First-principles data

Crystal & Space group & Case & Functional & Proportion of states on the magnetic ions at the poorer edge of the DMFT band gap, defined as 0 if the gap is absent or set by a broad band [%] \\
\hline
NaWO3 & C2/m & u: 4.0, double counting: following, kelvin: 600 & r2SCAN+DMFT at 600 K with U = 4 eV & 0.00 \\
half-Heusler IrMnSb & F-43m & double counting: fixed, kelvin: 600 & r2SCAN+DMFT at 600 K with a fixed double counting & 0.00 \\
Co13Mn8Sb8 & I-4m2 & double counting: fixed, kelvin: 600 & r2SCAN+DMFT at 600 K with a fixed double counting & 0.00 \\
NiCo5TaHf & Immm & double counting: fixed, kelvin: 600 & r2SCAN+DMFT at 600 K with a fixed double counting & 0.00 \\
Mn3WB4 & Pm & double counting: fixed, kelvin: 600 & r2SCAN+DMFT at 600 K with a fixed double counting & 0.00 \\
Co6GeB2 & Immm & double counting: fixed, kelvin: 600 & r2SCAN+DMFT at 600 K with a fixed double counting & 0.00 \\
Rh2FeGa & I4/mmm & double counting: fixed, kelvin: 600 & r2SCAN+DMFT at 600 K with a fixed double counting & 0.00 \\
ThCo4B & P6/mmm & double counting: fixed, kelvin: 600 & r2SCAN+DMFT at 600 K with a fixed double counting & 0.00 \\
Co9Y2Si & Immm & double counting: fixed, kelvin: 600 & r2SCAN+DMFT at 600 K with a fixed double counting & 0.00 \\
SnMn3YB & P6/mmm & double counting: fixed, kelvin: 600 & r2SCAN+DMFT at 600 K with a fixed double counting & 0.00 \\
Pd2Ni7 & Immm & double counting: fixed, kelvin: 600 & r2SCAN+DMFT at 600 K with a fixed double counting & 0.00 \\
Nb8Ba3HO13 & Cmmm & double counting: following, kelvin: 600 & r2SCAN+DMFT at 600 K & 0.00 \\
SnFeNb & F-43m & double counting: fixed, kelvin: 600 & r2SCAN+DMFT at 600 K with a fixed double counting & 0.00 \\
Co12Zn3InN3 & R-3m & double counting: fixed, kelvin: 600 & r2SCAN+DMFT at 600 K with a fixed double counting & 0.00 \\
four-layer hexagonal RuBaO3 & - & double counting: following, kelvin: 600 & r2SCAN+DMFT at 600 K & 0.00 \\
AlTi2Se4 & P21/m & double counting: fixed, kelvin: 600 & r2SCAN+DMFT at 600 K with a fixed double counting & 0.00 \\
MgCo4Si2 & P42/mnm & double counting: fixed, kelvin: 600 & r2SCAN+DMFT at 600 K with a fixed double counting & 0.00 \\
V3P2O8 & P21/c & double counting: following, kelvin: 600 & r2SCAN+DMFT at 600 K & 84 \\
MnFeB2 & Pmc21 & double counting: fixed, kelvin: 600 & r2SCAN+DMFT at 600 K with a fixed double counting & 0.00 \\
Fe3MnSiTe2Cl2 & P3m1 & double counting: fixed, kelvin: 600 & r2SCAN+DMFT at 600 K with a fixed double counting & 0.00 \\
Ni9Ca2B & P6/mmm & double counting: fixed, kelvin: 600 & PBEsol+DMFT at 600 K with a fixed double counting & 0.00 \\
Mn6ScGe6 & P6/mmm & double counting: fixed, kelvin: 600 & r2SCAN+DMFT at 600 K with a fixed double counting & 0.00 \\
SnMnFe2 & P4/mmm & double counting: fixed, kelvin: 600 & r2SCAN+DMFT at 600 K with a fixed double counting & 0.00 \\
CuAl2-type Fe2B & - & double counting: fixed, kelvin: 600 & r2SCAN+DMFT at 600 K with a fixed double counting & 0.00 \\